La on Hf's site next to a vacancy of O in HfZrO4 (space group Pc) (polar orthorhombic phase, Hf and Zr in alternate (001) planes, charge -2, spin 1/2, on the O site with 2 Hf and 1 Zr at a mean 2.11 Å, about C1 symmetry, nucleus: Hf with 6 O at 2.06 to 2.27 Å, 3.36 Å from the atom with the most spin) was studied in PBEsol on HSE06 geometries (remark: hardly checked against measurements for such a metal; the isotropic part lacks core polarization), where its isotropic ¹⁷⁷Hf hyperfine coupling a equals -14.2 MHz and its axial ¹⁷⁷Hf hyperfine coupling b (A∥ = a + 2b) equals 2.11 MHz.